Simulation summary

1. fluorine-terminated silicon (100) in the 2×1 reconstruction (one F at each end of every dimer), one impact of a neutral 25 eV Ar atom, incident along the normal, on a line that passes 1.31 Å from Si 2.5 Å below the top and 0.63 Å from Si 3.9 Å below the top, slab at 0 K, depths below the host's highest atom, negative above it: r²SCAN molecular dynamics (remark: one trajectory, not a mean) change in potential energy ΔU at t = 1.2 fs -0.01 eV, change in potential energy ΔU at t = 7.1 fs 0.07 eV, change in potential energy ΔU at t = 13 fs 0.48 eV, change in potential energy ΔU at t = 19 fs 1.23 eV, change in potential energy ΔU at t = 25.1 fs 1.31 eV, change in potential energy ΔU at t = 31.3 fs 1.06 eV
2. Si0.5Ge0.5(100)-(2×1), with one H on each dimer atom, then modified (H replaced by F: 3.3 per nm²), recoil ejection of SiF from the surface, 7.502 eV center-of-mass recoil of SiF along the outward normal, with its Si atom 1.52 Å below the highest atom and 3 Si-Ge bonds to the substrate, cell area 1.22 nm², T = 0 K, one trajectory: r²SCAN molecular dynamics change in potential energy ΔU at t = 10.3 fs 1.07 eV, change in potential energy ΔU at t = 20.8 fs 2.87 eV, change in potential energy ΔU at t = 32.8 fs 4.20 eV, change in potential energy ΔU at t = 47.8 fs 4.72 eV, change in potential energy ΔU at t = 65.8 fs 4.94 eV, change in potential energy ΔU at t = 85.3 fs 5.32 eV
3. rearranged form of amorphous SiO2 with F, one impact of a neutral 5 eV Cl atom, incident along the normal, aimed at a point 0.1 Å from the highest Si atom, on a line that passes 0.89 Å from F 0.8 Å above the top and 0.10 Å from Si 0.4 Å below the top, slab at 0 K, depths below the host's highest atom, negative above it: r²SCAN molecular dynamics (remark: one trajectory, not a mean; a learned potential made the glass) change in potential energy ΔU at t = 1.3 fs -0.04 eV, change in potential energy ΔU at t = 13.3 fs -0.06 eV, change in potential energy ΔU at t = 25.4 fs 0.44 eV, change in potential energy ΔU at t = 35.2 fs 1.61 eV, change in potential energy ΔU at t = 42.4 fs 1.40 eV, change in potential energy ΔU at t = 70.4 fs 2.23 eV
4. initially clean TiN(100) surface with Cl added to a coverage of 5.6 × 10¹⁴ cm⁻², recoil ejection of Cl from the surface, PKA: outermost Cl with 1 Cl–Ti bond to the surface, E_PKA = 4.23 eV, direction: outward normal, cell: 0.71 nm², temperature: 0 K, one trajectory: r²SCAN molecular dynamics change in potential energy ΔU at t = 12.9 fs 1.00 eV, change in potential energy ΔU at t = 24.48 fs 1.94 eV, change in potential energy ΔU at t = 40.99 fs 2.82 eV, change in potential energy ΔU at t = 60.64 fs 3.23 eV, change in potential energy ΔU at t = 88.71 fs 3.09 eV
5. GaN(0001), with three Cl for every four top Ga atoms, one impact of a neutral 25 eV Ne atom, incidence ⊥ surface, Cl 1.42 Å off the incident axis at height 1.8 Å, Ga 0.16 Å off it at depth 0.1 Å, slab T = 0 K, depth from the top host atom (+ below, − above): r²SCAN molecular dynamics (remark: one trajectory, not a mean) change in potential energy ΔU at t = 145.8 fs 8.94 eV, change in potential energy ΔU at t = 270.8 fs 7.32 eV
6. graphite(0001) surface, one impact of a neutral 14 eV Ar atom, polar angle of incidence 45°, impact parameters of 1.90 Å and 0.92 Å with respect to two first-layer C atoms, surface temperature 0 K, depth counted downward from the top host atom: r²SCAN molecular dynamics (remark: one trajectory, not a mean) change in potential energy ΔU at t = 1.3 fs -0.03 eV, change in potential energy ΔU at t = 9.2 fs 0.08 eV, change in potential energy ΔU at t = 17.2 fs 0.68 eV, change in potential energy ΔU at t = 25.5 fs 2.49 eV, change in potential energy ΔU at t = 35 fs 4.65 eV, change in potential energy ΔU at t = 46.4 fs 4.71 eV
7. bare Cu(111) slab, one impact of a neutral 25 eV Ar atom, normal incidence, impact parameters 0.71 and 1.90 Å to two top-layer Cu atoms, slab at 0 K, depth measured from the topmost host atom, positive inward: r²SCAN molecular dynamics (remark: one trajectory, not a mean) change in potential energy ΔU at t = 161.2 fs 11.53 eV
8. bare Pt(111) slab, one impact of a neutral 6.8 eV Xe atom, polar angle of incidence 30°, impact parameters of 0.92 Å and 1.86 Å with respect to two first-layer Pt atoms, surface temperature 0 K, depth counted downward from the top host atom: r²SCAN molecular dynamics (remark: one trajectory, not a mean) change in potential energy ΔU at t = 347.8 fs 1.52 eV
9. bare W(100) slab, one impact of a neutral 8 eV He atom, incident at 90° to the surface plane, undeflected path 0.90 and 1.31 Å from W atoms at the top and 1.5 Å below it, respectively, target temperature 0 K, depth increasing inward from the highest host atom: r²SCAN molecular dynamics (remark: one trajectory, not a mean) change in potential energy ΔU at t = 19.8 fs 2.65 eV, change in potential energy ΔU at t = 23.9 fs 1.61 eV, change in potential energy ΔU at t = 31.1 fs 0.56 eV, change in potential energy ΔU at t = 38.1 fs 0.36 eV, change in potential energy ΔU at t = 44.9 fs 0.20 eV, change in potential energy ΔU at t = 51.8 fs 0.17 eV
10. H/Ru(0001) at a coverage of 4.0 atoms/nm², recoil ejection of H from the surface, PKA: outermost H with 3 H–Ru bonds to the surface, E_PKA = 3.101 eV, direction: outward normal, cell: 0.76 nm², temperature: 0 K, one trajectory: r²SCAN molecular dynamics change in potential energy ΔU at t = 2.28 fs 0.56 eV, change in potential energy ΔU at t = 4.98 fs 1.61 eV, change in potential energy ΔU at t = 8.82 fs 2.48 eV, change in potential energy ΔU at t = 13.66 fs 2.79 eV
11. β polymorph of Si₃N₄ with 4.5 NH₂ and 4.5 NH per nm² on its (101̄0) facet, recoil ejection of Si(NH2) from the surface, 18.95 eV center-of-mass recoil of Si(NH₂) along the outward normal, with its Si atom 2.23 Å below the highest atom and 3 Si-N bonds to the substrate, cell area 1.32 nm², T = 0 K, one trajectory: r²SCAN molecular dynamics change in potential energy ΔU at t = 65.93 fs 13.70 eV, change in potential energy ΔU at t = 79.98 fs 14.79 eV, change in potential energy ΔU at t = 96.18 fs 14.42 eV
12. surface-fluorinated monoclinic HfO₂(1̄11) (F areal density 18.3 nm⁻²), one impact of a neutral 25 eV Ar atom, incident along the normal, aimed at a point 0.1 Å from the middle of the widest gap between the top atoms, on a line that passes 1.73 Å from F 1.0 Å above the top and 1.85 Å from F 0.3 Å above the top, slab at 0 K, depths below the host's highest atom, negative above it: r²SCAN molecular dynamics (remark: one trajectory, not a mean) change in potential energy ΔU at t = 1.2 fs -0.03 eV, change in potential energy ΔU at t = 7.1 fs -0.01 eV, change in potential energy ΔU at t = 13 fs 0.38 eV, change in potential energy ΔU at t = 19.1 fs 2.18 eV, change in potential energy ΔU at t = 25.6 fs 9.34 eV, change in potential energy ΔU at t = 30.4 fs 17.91 eV
13. hydroxylated α-Al2O3(1-102), with 4.1 terminal OH and 4.1 bridging OH per nm², recoil ejection of OH from the surface, single trajectory, recoil energy 6.946 eV, whole OH group kicked along the outward surface normal, 1 O–Al bond to the surface, group's O atom 0.75 Å below the topmost atom, 1.22 nm² cell, 0 K: r²SCAN molecular dynamics change in potential energy ΔU at t = 6.26 fs 1.26 eV, change in potential energy ΔU at t = 13.44 fs 2.83 eV, change in potential energy ΔU at t = 21.89 fs 4.02 eV, change in potential energy ΔU at t = 30.89 fs 4.83 eV, change in potential energy ΔU at t = 42.89 fs 5.40 eV
14. bare Mo(110) slab, one impact of a neutral 15 eV Ar atom, launched straight down at a 0 K slab, toward a spot 0.1 Å from the middle of the widest space between top atoms, on a line 1.56 Å from one top Mo and 1.72 Å from a second, depths counted down from the highest host atom, negative values lying above it: r²SCAN molecular dynamics (remark: one trajectory, not a mean) change in potential energy ΔU at t = 49.9 fs 10.18 eV, change in potential energy ΔU at t = 77.5 fs 7.58 eV, change in potential energy ΔU at t = 96.1 fs 7.88 eV, change in potential energy ΔU at t = 113.1 fs 8.15 eV, change in potential energy ΔU at t = 129.8 fs 9.04 eV, change in potential energy ΔU at t = 146.4 fs 8.95 eV